Simulation summary

optB86b-vdW on r2SCAN geometries run on nickel monoaluminide (Pm-3m, no. 221), Pd dissolved, rich limits set by the pure elements or spontaneous vacancies, ignoring other compounds (remark: the same calculation in r2SCAN missed its lab check; this route is in doubt) finished: equilibrium activation energy Q for diffusion via Ni vacancies in the Ni-rich limit, measured from its lowest-energy site = 3.78 eV, Q (V_Al mechanism, equilibrium, Ni-rich, from the most stable site) = 2.66 eV, Q (V_Ni mechanism, equilibrium, Al-rich, from the most stable site) = 2.43 eV, equilibrium activation energy Q for diffusion via Al vacancies in the Al-rich limit, measured from its lowest-energy site = 5.57 eV